| crystal | space group | system | method | remark | result |
|---|---|---|---|---|---|
| aqueous deprotonation step [CrF₄(H₂O)₂]⁻ → [CrF₄(OH)(H₂O)]²⁻ + H⁺ | - | - | ωB97M-V/C-PCM//B3LYP-D4 with no outer waters and a literature proton hydration energy | the same calculation in ωB97M-V/SMD missed its lab check | pKa at 25 °C 14.1 |
| Si(111), with one H on each top Si atom | - | etch step (*Si)GeH3 + HCl(g) → *SiH + GeH3Cl(g) (HCl breaking the last Ge-Si back bond), 1.15 nm² cell | ωB97M-V//r2SCAN+rVV10 with a CCSD(T) cluster correction | not checked against measurements | adsorption energy before reaction (negative if bound) -0.15 eV; reaction energy (from the separated reactants to the separated products) -0.14 eV; reaction energy (from the separated reactants to the adsorbed products, before desorption) -0.31 eV; desorption energy of the gaseous product 0.17 eV |
| hydroxylated α-Al2O3(0001), with 15.3 bridging OH per nm², after adsorbing 0.7 HF per nm² | - | 1.37 nm² cell | r2SCAN+rVV10 | a rebuilt layer, which a real surface needn't reach; from a provisional projection | mean F-Al ICOHP (added F bonded to 2 Al) -4.88 eV; mean F-Al bond order ICOBI (added F bonded to 2 Al) 0.34 |
| reaction [Al(C₂HO₄)(H₂O)₄]²⁺ ⇌ [Al(C₂O₄)(H₂O)₄]⁺ + H⁺ in aqueous solution | - | ligand, in any protonation state: oxalate | ωB97M-V/SMD//B3LYP-D4 with 12 explicit outer waters plus a DLPNO-CCSD(T) correction found without them | the same calculation in ωB97M-V/SMD missed its lab check; the method's mean absolute error on like measurements is 1.9 log units | pKa at 25 °C -6.8 |
| w-aluminum nitride | - | Hᵢ-Hᵢ complex, charge -1, spin 1/2, about C3v symmetry, nucleus: N with 4 Al at 1.88 to 1.90 Å, 2.36 Å from the atom with the most spin, mean of 3 alike | HSE06 | this charge is never the stable one | isotropic ¹⁴N hyperfine coupling a 6.46 MHz; axial ¹⁴N hyperfine coupling b (A∥ = a + 2b) 2.56 MHz; quadrupole coupling eQVzz/h of ¹⁴N 0.10 MHz; field-gradient asymmetry η 0.48; net spin on the atom (in its Voronoi cell) 0.045 electrons; net s spin on the atom (in its PAW sphere) 0.003 electrons |
| clean molybdenum (110) surface | - | reaction [C2H5O]* + Ru(EtCp)2 → EtCp* + [C2H5O]Ru(EtCp) (Ru(EtCp)2 = bis(ethylcyclopentadienyl)ruthenium) at a full inhibitor layer of ethanol (bound by EtOH → C2H5O* + ½ H2; 5.9 per nm²), 1.54 nm² cell | r2SCAN+rVV10 | not checked against measurements; a structure isn't fully relaxed; an inhibitor lifts off the surface, over an unknown barrier; from a constrained structure, not a true saddle | transition-state energy (relative to the separated reactants) 4.86 eV; activation barrier (from the adsorbed state) 5.55 eV |
| a-InGaZnO₄ obtained at a quenching rate of 270 K ps⁻¹ | - | O atom (bonded to 2 In and 2 Ga; 3.36 Å from the defect) at interstitial H (charge +1; as a hydroxyl; nearest metals Ga at 2.4 Å, In at 2.6 Å, In at 2.8 Å, Zn at 2.9 Å and Ga at 3.1 Å) | r²SCAN | such values missed their lab check; a learned potential made the glass | quadrupole coupling C_Q of ¹⁷O -2.85 MHz; field-gradient asymmetry η 0.83 |
| CH₂NH₂* dissociation to CH₂* and NH₂* on the silicon-terminated (021) surface of C49-phase TiSi₂ (a < c < b setting) | - | - | rev-vdW-DF2 | this method missed its lab check | activation barrier from the adsorbed reactant 1.51 eV |
| bare Si0.5Ge0.5(100), with buckled dimers (p(2×2)) | - | SiH2Cl2 adsorbed, 1.22 nm² cell | HSE06-D3(BJ)//r2SCAN+rVV10 | not checked against measurements; a lower, reacted state exists; one random arrangement of the alloy | molecular adsorption energy (negative if bound) -0.63 eV |
| ZrO2 | P42/nmc | vanadium (V, which isn't a vacancy) on Zr's site | HSE06 | - | distance from the V atom to its nearest neighbour, O (charge -2) 2.10 Å; displacement of the V atom from the lattice site (charge -2) 0.30 Å; distance from the V atom to its nearest neighbour, O (charge -3) 2.03 Å; displacement of the V atom from the lattice site (charge -3) 0.29 Å |
| gas-phase dissociation OsMe → Os + CH3 | - | - | ωB97M-V//ωB97X-D3(BJ) | not checked against measurements | bond dissociation energy at 0 K 2.42 eV |
| CH₂CHCHCH₂O(a) → CH₂CHCHCH₂(a) + O(a) on the Ru(101̄1) facet | - | - | harmonic transition-state theory on r2SCAN+rVV10//rev-vdW-DF2 | the same calculation in rev-vdW-DF2 missed its lab check on barriers | log10 of the forward rate constant in s⁻¹ (200 °C) 5.4; log10 of the forward rate constant in s⁻¹ (300 °C) 6.9; log10 of the forward rate constant in s⁻¹ (400 °C) 8.0; log10 of the backward rate constant in s⁻¹ (300 °C, per site at unit coverages) -2.1 |
| initially bare Al(110), after adsorbing 4.4 F per nm² | - | reaction F(g) → F(surface), 0.90 nm² cell | rev-vdW-DF2//r2SCAN+rVV10 | r2SCAN+rVV10 missed its lab check; a rebuilt layer, which a real surface needn't reach | mean reaction energy (from zero up to this coverage) -5.69 eV |
| gas-phase abstraction Ru(CH2CHCHCH2)(PhEt) + CH3 → Ru(cyclo[C(CHCH3)CHCHCHCHCH])(CH2CHCHCH2) + CH4 | - | PhEt: ethylbenzene | ωB97X-D3(BJ) | - | Hirshfeld charge on the Ru in the first product 0.33 e; C-H distance (new bond in the second product) 1.10 Å; C-H Mayer bond order (new bond in the second product) 1.00; Hirshfeld charge on the C in the second product -0.17 e |
| bare Cu(100) substrate | - | ordered monolayer of the thiol C6H6S (R-SH → RS* + ½ H2, R = phenyl), 3.94 molecules per nm², 2 per cell | rev-vdW-DF2 | not checked against measurements | work function of the uncoated surface 4.82 eV |
| gaseous FCN | - | name: cyanogen fluoride | CCSD(T)//ωB97X-D3(BJ) | - | vertical ionization energy 13.68 eV; adiabatic ionization energy 13.27 eV; adiabatic electron affinity 0.30 eV |
| the gas-phase dissociative ionization e⁻ + Rh(acac)(C4H6) → Rh(acac)⁺ + 1,3-C4H6 + 2 e⁻ | - | acac: acetylacetonato, ligand: butadiene | ωB97M-V//ωB97X-D3(BJ) | not checked against measurements | thermochemical threshold energy at 0 K 9.85 eV |
| CH₃CHCHC(ads) → CH₂CHCHC(ads) + H(ads) on Al-terminated γ-TiAl(110) | - | - | harmonic transition-state theory on r2SCAN+rVV10//rev-vdW-DF2 | the same calculation in rev-vdW-DF2 missed its lab check on barriers; the slab's lower magnetic state isn't used | log10 of the forward rate constant in s⁻¹ (200 °C) 0.7; log10 of the forward rate constant in s⁻¹ (300 °C) 2.8; log10 of the forward rate constant in s⁻¹ (400 °C) 4.2; log10 of the backward rate constant in s⁻¹ (300 °C, per site at unit coverages) 1.2 |
| aqueous cleavage of the B-N bond of B(OH)2-NHB(NH2)2 (a cluster model of boron nitride) by H3PO4 | - | 3 further explicit waters, etchant at 1 mol/L, associative path | r2SCAN-D4/SMD//B3LYP-D4 | this method missed its lab check | Gibbs energy of the reactant complex relative to the separated reactants (25 °C) -4.5 kJ/mol; Gibbs energy of the first transition state relative to the separated reactants (B-O forms, 25 °C) 32.5 kJ/mol; Gibbs energy of the first intermediate relative to the separated reactants (adduct, 25 °C) 16.3 kJ/mol; Gibbs energy of the second transition state relative to the separated reactants (H transfer, 25 °C) 17.7 kJ/mol; Gibbs energy of the second intermediate relative to the separated reactants (adduct, 25 °C) -7.5 kJ/mol; Gibbs energy of the third transition state relative to the separated reactants (B-N breaks, 25 °C) 13.5 kJ/mol |
| gas-phase reaction RuOF₄ + HCl → RuOClF₃ + HF | - | - | ωB97M-V//ωB97X-D3(BJ) | this method missed its lab check on activation energies; part of the path wasn't followed, so the barrier may be higher | activation enthalpy at 298 K (from separated reactants, singlet path) 40.1 kJ/mol |
| the gas-phase protolysis MoCp(CO)2(NO) + HI → MoI(CO)2(NO) + CpH | - | - | transition-state theory with Eckart tunneling on r2SCAN-D4//ωB97X-D3(BJ) | the same calculation in ωB97M-V missed its lab check on rates | log10 of the rate constant in cm³ molecule⁻¹ s⁻¹ (100 °C, high-pressure limit) -25.2; log10 of the rate constant in cm³ molecule⁻¹ s⁻¹ (200 °C, high-pressure limit) -22.9; log10 of the rate constant in cm³ molecule⁻¹ s⁻¹ (300 °C, high-pressure limit) -21.3; log10 of the rate constant in cm³ molecule⁻¹ s⁻¹ (400 °C, high-pressure limit) -20.2 |
| ZrO₂:(Ga,F) in the polar Pca2₁ phase, 3.12% cation-site Ga and 1.56% anion-site F | - | stress-free, one quasi-random Zr31GaO63F cell, single domain, axis 1 the long one and 3 along the polarization as counted from fluorite | LDA | not checked against measurements | piezoelectric constant d33 -3.4 pm/V; piezoelectric constant d31 -1.6 pm/V; piezoelectric constant d32 -2.8 pm/V; piezoelectric constant d15 -3.3 pm/V; piezoelectric constant d24 9.5 pm/V; piezoelectric constant d33,f of a clamped film (along c) -4.86 pm/V |
| amorphous 1:3:2 indium-gallium-zinc oxide | - | O atom (neighbours Ga at 1.82 Å (which has 4 O), Ga at 1.91 Å (6 O), Zn at 2.00 Å (5 O)), defect-free, quenched sample 1, 1 eV broadening, energy scale calibrated to ZnO's measured peak | r2SCAN with a full core hole | not checked against measurements; a learned potential made the glass | peak cross-section of the O K-edge absorption (1st of 2 peaks) 1.30 Mb; peak cross-section of the O K-edge absorption (2nd of 2 peaks) 0.62 Mb |
| quartz (silica) | P3₂21, #154 | Oᵢ-Oᵢ complex, charge -1, spin 1/2, about C1 symmetry, nucleus: Si with 4 O at 1.59 to 1.63 Å, 3.21 Å from the atom with the most spin | PBEsol on HSE06 geometries | the isotropic part lacks core polarization | isotropic ²⁹Si hyperfine coupling a -0.01 MHz; axial ²⁹Si hyperfine coupling b (A∥ = a + 2b) -0.52 MHz |